Simulation summary

dehydrated a-SiO₂ surface carrying free OH groups (1.4 per nm²) alongside strained, exposed Si atoms, C atom (bonded to 3 H and C; one of 4 alike) of intact adsorbed SiH3(NiPr2), surface concentration Γ = 0.69 nm⁻² | r²SCAN ΔSCF on r²SCAN+rVV10 geometries (remark: its lab check passed, but had no case like this; one small patch, and a learned potential made the glass; the surface is metastable, as it has a lower form; at best metastable, as a reacted form is lower) | core-level C 1s binding energy (from the vacuum level of the adsorbate-free surface, calibrated to one measured line) 290.54 eV